With DFT-PBEsol, we obtain for tetragonal CaLaRh2 intermetallic in P4/mmm (remark: doubtful) a density of states within about 0.2 eV of the Fermi energy of 0.535 states/eV per atom and a Fermi velocity averaged over the Fermi surface of 4.270 10⁵ m/s.